First-principles data

compound & symmetry & case & method & energy relative to the unstrained cell [meV/atom] & mean in-plane stress, positive in tension [GPa] \\
\hline
Na2CsNbO4 & I-42m, no. 121 & biaxially strained by -3% in the (001) plane & PET-OMAD-S (machine-learned potential) & 8.146 & -2.325 \\